- Al8ZrC7 [R-3m], calculated at 300 K: DFT (r2SCAN) median speed of heat-carrying phonons along the lowest-κ direction 4.7 km s⁻¹, median heat-carrier lifetime in the least thermally conductive direction 33 ps
- Be2CaN2 [I4/mcm], calculated at 600 K: DFT (r2SCAN) median vg of heat-carrying phonons along the κ_max direction 4.8 km s⁻¹, median heat-carrier lifetime in the most thermally conductive direction 1.0 ps
- Pt2VS6 [P-1], at 300 K: r²SCAN+rVV10 median vg of heat-carrying phonons along the κ_max direction 2.1 km s⁻¹, median heat-carrier lifetime in the most thermally conductive direction 9.9 ps
- SnAgTeO6 [C2/c], calculated at 300 K: DFT (r2SCAN) median speed of heat-carrying phonons along the lowest-κ direction 1.3 km s⁻¹, median heat-carrier lifetime in the least thermally conductive direction 20 ps
- Sc2Ba3O5Se [P4/mmm], calculated at 300 K: DFT (r2SCAN) median vg of heat-carrying phonons along the κ_max direction 2.1 km s⁻¹, median heat-carrier lifetime in the most thermally conductive direction 5.0 ps
- Sc2Ba3O5Te [P4/mmm], calculated at 300 K: DFT (r2SCAN) median speed of heat-carrying phonons along the lowest-κ direction 1.8 km s⁻¹, median heat-carrier lifetime in the least thermally conductive direction 20 ps
- IrZnAgF6 [P-31c], calculated at 300 K: DFT (r2SCAN) median vg of heat-carrying phonons along the κ_max direction 1.3 km s⁻¹, median heat-carrier lifetime in the most thermally conductive direction 4.7 ps
- BaAl2Te4 [P4/nbm], at 300 K: r²SCAN+rVV10 median vg of heat-carrying phonons along the κ_max direction 1.3 km s⁻¹, median heat-carrier lifetime in the most thermally conductive direction 15 ps
- K2B2Se7 [C2/c], at 300 K: r²SCAN+rVV10 median speed of heat-carrying phonons along the lowest-κ direction 1.0 km s⁻¹, median heat-carrier lifetime in the least thermally conductive direction 16 ps
- tellurium(VI) oxide [C2/m], calculated at 300 K: r²SCAN+rVV10 median vg of heat-carrying phonons along the κ_max direction 3.7 km s⁻¹, median heat-carrier lifetime in the most thermally conductive direction 34 ps
- Al2Ti5C3 MAX phase, calculated at 600 K: DFT (r2SCAN) median speed of heat-carrying phonons along the lowest-κ direction 2.4 km s⁻¹, median heat-carrier lifetime in the least thermally conductive direction 5.9 ps
- alpha-vanadia, calculated at 600 K: r²SCAN+rVV10 median vg of heat-carrying phonons along the κ_max direction 3.2 km s⁻¹, median heat-carrier lifetime in the most thermally conductive direction 1.6 ps
- SrCuScSe3 [Cmcm], at 300 K: DFT (r2SCAN) median speed of heat-carrying phonons along the lowest-κ direction 2.0 km s⁻¹, median heat-carrier lifetime in the least thermally conductive direction 16 ps
- digallium pentatelluride [C2/m], calculated at 600 K: r²SCAN+rVV10 median speed of heat-carrying phonons along the lowest-κ direction 0.84 km s⁻¹, median heat-carrier lifetime in the least thermally conductive direction 20 ps
- AlCl3 [C2/m], at 300 K: r²SCAN+rVV10 median vg of heat-carrying phonons along the κ_max direction 2.6 km s⁻¹, median heat-carrier lifetime in the most thermally conductive direction 8.7 ps
- K3Ni2F7 [I4/mmm], at 300 K: r²SCAN+U median vg of heat-carrying phonons along the κ_max direction 2.2 km s⁻¹, median heat-carrier lifetime in the most thermally conductive direction 2.8 ps
- Bi2SmO4Cl [P4/mmm], calculated at 300 K: DFT (r2SCAN) median vg of heat-carrying phonons along the κ_max direction 1.9 km s⁻¹, median heat-carrier lifetime in the most thermally conductive direction 13 ps
- Sc4Se5S [C2/m], calculated at 600 K: DFT (r2SCAN) median speed of heat-carrying phonons along the lowest-κ direction 1.6 km s⁻¹, median heat-carrier lifetime in the least thermally conductive direction 11 ps
- platinum disulphide [R-3m], calculated at 600 K: r²SCAN+rVV10 median vg of heat-carrying phonons along the κ_max direction 2.7 km s⁻¹, median heat-carrier lifetime in the most thermally conductive direction 24 ps
- rhombohedral yttrium oxide chloride, calculated at 600 K: r²SCAN+rVV10 median vg of heat-carrying phonons along the κ_max direction 2.7 km s⁻¹, median heat-carrier lifetime in the most thermally conductive direction 6.3 ps
- orthorhombic SiP2 [Pbam], at 600 K: r²SCAN+rVV10 median speed of heat-carrying phonons along the lowest-κ direction 1.3 km s⁻¹, median heat-carrier lifetime in the least thermally conductive direction 22 ps
- W6PCl17 [C2], calculated at 300 K: r²SCAN+U+rVV10 median speed of heat-carrying phonons along the lowest-κ direction 0.90 km s⁻¹, median heat-carrier lifetime in the least thermally conductive direction 21 ps
- PtPdTeO6 [P-31c], calculated at 300 K: DFT (r2SCAN) median speed of heat-carrying phonons along the lowest-κ direction 1.8 km s⁻¹, median heat-carrier lifetime in the least thermally conductive direction 34 ps
- AgGeTeO6 [C2/c], calculated at 300 K: DFT (r2SCAN) median vg of heat-carrying phonons along the κ_max direction 2.4 km s⁻¹, median heat-carrier lifetime in the most thermally conductive direction 17 ps
- NiCu2O2 [C2/c], calculated at 300 K: r²SCAN+U median vg of heat-carrying phonons along the κ_max direction 1.9 km s⁻¹, median heat-carrier lifetime in the most thermally conductive direction 6.1 ps
- manganese(II) metaphosphate [C2/c], calculated at 300 K: r²SCAN+U median vg of heat-carrying phonons along the κ_max direction 2.8 km s⁻¹, median heat-carrier lifetime in the most thermally conductive direction 1.4 ps
- Ga2BaTe2S2 [Cccm], calculated at 300 K: r²SCAN+rVV10 median speed of heat-carrying phonons along the lowest-κ direction 1.2 km s⁻¹, median heat-carrier lifetime in the least thermally conductive direction 11 ps
- GaGeAsS [P3m1], calculated at 600 K: r²SCAN+rVV10 median speed of heat-carrying phonons along the lowest-κ direction 1.1 km s⁻¹, median heat-carrier lifetime in the least thermally conductive direction 48 ps
- In2Sr3P4 [Pnnm], calculated at 300 K: r²SCAN+rVV10 median speed of heat-carrying phonons along the lowest-κ direction 1.6 km s⁻¹, median heat-carrier lifetime in the least thermally conductive direction 17 ps
- gallium monotelluride [R-3m], calculated at 600 K: r²SCAN+rVV10 median vg of heat-carrying phonons along the κ_max direction 1.5 km s⁻¹, median heat-carrier lifetime in the most thermally conductive direction 20 ps
- Ho2Te4O11 [C2/c], calculated at 600 K: DFT (r2SCAN) median vg of heat-carrying phonons along the κ_max direction 2.0 km s⁻¹, median heat-carrier lifetime in the most thermally conductive direction 5.5 ps
- HfNF [P21/c], calculated at 600 K: DFT (r2SCAN) median vg of heat-carrying phonons along the κ_max direction 3.0 km s⁻¹, median heat-carrier lifetime in the most thermally conductive direction 0.71 ps